With DFT-r2SCAN, we obtain for CaLa₂Ni₆ (P6/mmm) a magnetic moment per atom of 0.00 Bohr magnetons per atom.
Calculations on RhPtZnIn (F4̄3m) with DFT-r2SCAN yield a magnetic moment per atom of 0.04 Bohr magnetons per atom.
With r2SCAN+rVV10, we obtain for Na₃Ce₂ThTe₆ (C2/m) a magnetic moment per atom of 0.23 Bohr magnetons per atom.
Calculations on C₁₆H₂₂N₈NiO₁₀ (P1̄) with r2SCAN+rVV10 yield a magnetic moment per atom of 0.04 Bohr magnetons per atom.
With r2SCAN+U+rVV10, we obtain for vanadium(II) bromide (P3̄m1) a magnetic moment per atom of 0.00 Bohr magnetons per atom.
With r2SCAN+U, we obtain for Y₃CoO₆ (Cmc2₁) a magnetic moment per atom of 0.40 Bohr magnetons per atom.
With DFT-r2SCAN, we obtain for Ba₂Sr₆RhIn (Fm3̄m) a magnetic moment per atom of 0.01 Bohr magnetons per atom.
Calculations on Nb₃V₈Sb (P3m1) with DFT-r2SCAN yield a magnetic moment per atom of 0.00 Bohr magnetons per atom.